Calculated properties

We ran ωB97X-D3(BJ) on the product complex of the gas-phase ligand exchange GeCl4 + Ga(CH3)3 → GeCl3CH3 + Ga(CH3)2Cl (singlet) and found that its separation of the gallium and chlorine atoms between which the reaction forms a bond is 2.20 Å and its Mayer bond order of the Ga–Cl bond formed in the reaction is 0.92.